First-principles data

HSE06 run on TlTaF6 in R-3m (remark: doubtful) finished: c = 8.252 Å
r2SCAN run on Y₂AlGaW₂O₁₂ in P-3, #147 finished: V/N = 11.2 Å³/atom
PBEsol run on Be₂ZnSSe₂ in Cmc2₁, #36 finished: static εr = 8.4
r2SCAN run on K₂ThSnSe₂S₂ in P2/m, #10 finished: V/N = 29.9 Å³/atom